Simulation summary

According to rev-vdW-DF2, the band of the Hf-O stretch of OH bonded to Al and Hf (one mode per cell) at the reacting site after the step O-H* + AlEt3 → O-AlEt2* + C2H6 on hydroxyl-terminated monoclinic HfO₂(1̄11) with 2.3 terminal and 2.3 bridged OH per nm² (cell area 1.3 nm²) (remark: not checked against measurements; the product may have lower forms) has an infrared band strength per cell for out-of-plane polarisation of 3.6 km/mol.